RPBE on rescaled r2SCAN geometries run on Ta (tantalum) (Im-3m) (remark: not checked against measurements) finished: bulk Sharvin conductance per unit area in the [011] direction at 300 K = 1.68 ×10¹⁵ S/m²
RPBE on rescaled r2SCAN geometries run on Rh (rhodium) (Fm-3m) (remark: not checked against measurements) finished: bulk Sharvin conductance per unit area in the [011] direction at 300 K = 2.26 ×10¹⁵ S/m²
PBEsol on rescaled r2SCAN geometries run on NbP (niobium phosphide) (I41md) (remark: not checked against measurements) finished: bulk Sharvin conductance per unit area in the [1-10] direction at 300 K = 0.0720 ×10¹⁵ S/m²
PBEsol on rescaled r2SCAN geometries run on Ir (Fm-3m) (remark: not checked against measurements) finished: bulk Sharvin conductance per unit area in the [1-10] direction at 300 K = 2.04 ×10¹⁵ S/m²
r2SCAN run on Al (Fm-3m) (remark: not checked against measurements) finished: bulk Sharvin conductance per unit area in the [001] direction at 300 K = 1.48 ×10¹⁵ S/m²
PBEsol on rescaled r2SCAN geometries run on Ru2Si (Pnma) (remark: not checked against measurements) finished: bulk Sharvin conductance per unit area in the [100] direction at 300 K = 0.515 ×10¹⁵ S/m²
RPBE on rescaled r2SCAN geometries run on TaP (tantalum phosphide) (I41md) (remark: not checked against measurements) finished: bulk Sharvin conductance per unit area in the [001] direction at 300 K = 0.0239 ×10¹⁵ S/m²
RPBE on rescaled r2SCAN geometries run on Mo3Si (trimolybdenum silicide) (Pm-3n) (remark: not checked against measurements) finished: bulk Sharvin conductance per unit area in the [100] direction at 300 K = 0.804 ×10¹⁵ S/m²
PBEsol + non-self-consistent spin-orbit coupling on rescaled r2SCAN geometries run on Mo (molybdenum) (Im-3m) (remark: not checked against measurements) finished: bulk Sharvin conductance per unit area in the [111] direction at 300 K = 1.28 ×10¹⁵ S/m²
RPBE on rescaled r2SCAN geometries run on Ag (silver) (Fm-3m) (remark: not checked against measurements) finished: bulk Sharvin conductance per unit area in the [110] direction at 300 K = 0.867 ×10¹⁵ S/m²
r2SCAN run on ZrN (zirconium nitride) (Fm-3m) (remark: not checked against measurements) finished: bulk Sharvin conductance per unit area in the [10-1] direction at 300 K = 1.13 ×10¹⁵ S/m²
r2SCAN run on Mo2N (dimolybdenum nitride) (I41/amd) (remark: not checked against measurements) finished: bulk Sharvin conductance per unit area in the [1-1-1] direction at 300 K = 0.890 ×10¹⁵ S/m²
PBEsol on rescaled r2SCAN geometries run on MoP (P-6m2) (remark: not checked against measurements) finished: bulk Sharvin conductance per unit area in the [0001] direction at 300 K = 0.758 ×10¹⁵ S/m²
PBEsol on rescaled r2SCAN geometries run on Nb (niobium) (Im-3m) (remark: not checked against measurements) finished: bulk Sharvin conductance per unit area in the [100] direction at 300 K = 1.98 ×10¹⁵ S/m²
PBEsol on rescaled r2SCAN geometries run on Os (P63/mmc) (remark: not checked against measurements) finished: bulk Sharvin conductance per unit area in the [2-1-10] direction at 300 K = 1.19 ×10¹⁵ S/m²
RPBE on rescaled r2SCAN geometries run on TiSi2 (titanium disilicide) (Fddd), with a the shortest axis and c the longest (remark: not checked against measurements) finished: bulk Sharvin conductance per unit area in the [001] direction at 300 K = 0.528 ×10¹⁵ S/m²
PBEsol on rescaled r2SCAN geometries run on Cu (copper) (Fm-3m) (remark: not checked against measurements) finished: bulk Sharvin conductance per unit area in the [1-10] direction at 300 K = 1.18 ×10¹⁵ S/m²
PBEsol on rescaled r2SCAN geometries run on Au (gold) (Fm-3m) (remark: not checked against measurements) finished: bulk Sharvin conductance per unit area in the [1-21] direction at 300 K = 0.883 ×10¹⁵ S/m²
PBEsol on rescaled r2SCAN geometries run on W (tungsten) (Im-3m) (remark: not checked against measurements) finished: bulk Sharvin conductance per unit area in the [111] direction at 300 K = 0.953 ×10¹⁵ S/m²
PBEsol + non-self-consistent spin-orbit coupling on rescaled r2SCAN geometries run on NbAs (niobium arsenide) (I41md) (remark: not checked against measurements) finished: bulk Sharvin conductance per unit area in the [110] direction at 300 K = 0.0523 ×10¹⁵ S/m²
r2SCAN run on RhAl (Pm-3m) (remark: not checked against measurements) finished: bulk Sharvin conductance per unit area in the [111] direction at 300 K = 0.418 ×10¹⁵ S/m²
PBEsol on rescaled r2SCAN geometries run on CoSi (cobalt monosilicide) (P213) (remark: not checked against measurements) finished: bulk Sharvin conductance per unit area in the [001] direction at 300 K = 0.0757 ×10¹⁵ S/m²
RPBE on rescaled r2SCAN geometries run on NiSi2 (nickel disilicide) (Fm-3m) (remark: not checked against measurements) finished: bulk Sharvin conductance per unit area in the [001] direction at 300 K = 0.569 ×10¹⁵ S/m²
PBEsol on rescaled r2SCAN geometries run on Ni2Si (dinickel silicide) (Pnma) (remark: not checked against measurements) finished: bulk Sharvin conductance per unit area in the [001] direction at 300 K = 0.612 ×10¹⁵ S/m²